Ca4PSbO [Cmcm], Amm2 order with 78% unlike pairs by DFT (PBEsol) -> mean electron effective mass 0.24 m_e
ordered W0.5Mo0.5S2, free-standing 2D crystal by GFN1-xTB (tight binding) -> mean electron effective mass 0.49 m_e
Si2GeSn [Pm] by DFT (PBE) -> shortest distance from Si to its first shell of neighbours 2.371 Å, longest distance from Si to its first shell of neighbours 2.649 Å
L12 Fe3Pt [Pm-3m], at 12 GPa by DFT (r2SCAN) -> calculated band gap 0.0 eV